Simulation summary

At the optPBE-vdW level, Sc5Rh4Cu [P4/mmm] (+4.5% shear strain between [100] and [001]) shows a D(E) averaged from about 0.2 eV below to about 0.2 eV above E_F of 0.455 states/eV per atom, an E_strained − E_unstrained of 5.459 meV/atom and a shear stress τ of 2.324 GPa.
According to WC, hexagonal InPt₂ [P6₃/mmc] (-1% isotropic strain within the (0001) plane) has a D(E) averaged from about 0.2 eV below to about 0.2 eV above E_F of 0.287 states/eV per atom, an E_strained − E_unstrained of 4.607 meV/atom and an average in-plane normal stress (+ tensile, − compressive) of -4.426 GPa.
According to BLYP, tetragonal CrLaSi [P4/nmm] has a D(E) averaged from about 0.2 eV below to about 0.2 eV above E_F of 0.906 states/eV per atom, a spin polarization around the Fermi energy of -30.57 % and a maximum atom-resolved spin moment of 2.083 μB.
According to TM, CrCo2B4 [Immm] has a D(E) averaged from about 0.2 eV below to about 0.2 eV above E_F of 0.399 states/eV per atom.
At the vdW-DF2 level, tetragonal PtFe₅Mn₂ [P4mm] shows a D(E) averaged from about 0.2 eV below to about 0.2 eV above E_F of 1.078 states/eV per atom, a spin polarization around the Fermi energy of 23.99 % and a maximum atom-resolved spin moment of 3.077 μB.
According to DFT (PBEsol), orthorhombic Bi₂SnBa [Cmcm] has a D(E) averaged from about 0.2 eV below to about 0.2 eV above E_F of 0.456 states/eV per atom.
According to r2SCAN meta-GGA, CuB2GeO6 [R-3] (on the lattice of CdB2GeO6) has a D(E) averaged from about 0.2 eV below to about 0.2 eV above E_F of 0.488 states/eV per atom, a spin polarization around the Fermi energy of -100 % and a maximum atom-resolved spin moment of 0.676 μB.
At the DFT (PBEsol) level, tetragonal ScLaCd₆ [P4/mmm] (+0.8% isotropic strain within the (001) plane) shows a D(E) averaged from about 0.2 eV below to about 0.2 eV above E_F of 0.404 states/eV per atom, an E_strained − E_unstrained of 0.516 meV/atom and an average in-plane normal stress (+ tensile, − compressive) of 0.416 GPa.
According to HSE06 hybrid DFT, tetragonal Cu₃Ag₅ [I4mm] (-2% strain applied along the [100] axis) has a D(E) averaged from about 0.2 eV below to about 0.2 eV above E_F of 0.217 states/eV per atom, an E_strained − E_unstrained of 1.632 meV/atom and a tension-positive uniaxial stress of -1.058 GPa.
At the DFT (PBEsol) level, monoclinic PtPd₅Lu₂Si [Cm] shows a D(E) averaged from about 0.2 eV below to about 0.2 eV above E_F of 0.283 states/eV per atom.
At the DFT (PBEsol) level, cubic Rh₇Ti [Fm3̄m] (remark: doubtful: the k-mesh, or the interpolation on it, may be too coarse) shows a D(E) averaged from about 0.2 eV below to about 0.2 eV above E_F of 0.854 states/eV per atom.
At the r2SCAN meta-GGA level, AgZn5 [Cmmm] (-1.5% uniaxial strain along [010]) shows a D(E) averaged from about 0.2 eV below to about 0.2 eV above E_F of 0.285 states/eV per atom, an E_strained − E_unstrained of 1.156 meV/atom and a tension-positive uniaxial stress of -1.382 GPa.